First-principles data

We ran DFT (r2SCAN) on FeCo [P4/nmm] and found that its theoretical density is 8.35 g cm⁻³, its decomposition energy (negative if stable) is 30 meV/atom, its crystal binding energy relative to isolated atoms is 4.88 eV per atom and its DOS at the Fermi level is 0.35 per eV per atom. Experiment gives FeCo (wairauite, Pm-3m) a density of 8.23 g/cm³ (calculated from X-ray cell).
We ran DFT-PBE on Mn5O8 [F-43m] and found that its theoretical density is 4.83 g cm⁻³, its decomposition energy (negative if stable) is 28 meV/atom, its crystal binding energy relative to isolated atoms is 5.06 eV per atom and its DOS at the Fermi level is 0.19 per eV per atom. In the lab, Mn5O8 (monoclinic, C2/m) shows a density of 4.85 g/cm³ (293 K).
When Cs3LaF6 (cesium lanthanum fluoride) [#14] is calculated with DFT-PBE, the theoretical density is 4.07 g cm⁻³ and the crystal binding energy relative to isolated atoms is 4.62 eV per atom.
When BaCu2ZrSe4 (barium copper zirconium selenide) [#12] is calculated with r2SCAN+rVV10, the theoretical density is 5.96 g cm⁻³, the decomposition energy (negative if stable) is -6 meV/atom and the crystal binding energy relative to isolated atoms is 4.70 eV per atom.
We ran DFT (r2SCAN) on RbInH2 (rubidium indium hydride) [#63] and found that its theoretical density is 3.53 g cm⁻³, its decomposition energy (negative if stable) is -41 meV/atom and its crystal binding energy relative to isolated atoms is 2.19 eV per atom.
When SbI3Cl6 [C2] is calculated with r2SCAN+D4, the theoretical density is 3.33 g cm⁻³ and the decomposition energy (negative if stable) is 13 meV/atom.
When Cs2MoBr4 (cesium molybdenum bromide) [#123] is calculated with r2SCAN+rVV10, the theoretical density is 4.50 g cm⁻³, the decomposition energy (negative if stable) is 155 meV/atom and the crystal binding energy relative to isolated atoms is 3.30 eV per atom.
We ran DFT-PBE on KCuTe (potassium copper telluride) [#63] and found that its theoretical density is 3.67 g cm⁻³ and its crystal binding energy relative to isolated atoms is 2.77 eV per atom.
We ran r2SCAN+U on Sr2CdUO6 (strontium cadmium uranium oxide) [#14] and found that its theoretical density is 6.87 g cm⁻³ and its decomposition energy (negative if stable) is 4 meV/atom.
We ran DFT (r2SCAN) on the V-Co-Zn compound VCo2Zn [#225] and found that its theoretical density is 8.34 g cm⁻³, its decomposition energy (negative if stable) is -59 meV/atom, its crystal binding energy relative to isolated atoms is 4.05 eV per atom and its DOS at the Fermi level is 0.35 per eV per atom.
We ran DFT (r2SCAN) on the Cs-Ag compound CsAg [#221] and found that its theoretical density is 4.58 g cm⁻³, its crystal binding energy relative to isolated atoms is 1.67 eV per atom and its DOS at the Fermi level is 0.025 per eV per atom.
When Sc3Ni2Si2 (scandium nickel silicide) [#12] is calculated with DFT-PBE, the theoretical density is 4.43 g cm⁻³, the decomposition energy (negative if stable) is 79 meV/atom, the crystal binding energy relative to isolated atoms is 5.15 eV per atom and the DOS at the Fermi level is 0.56 per eV per atom.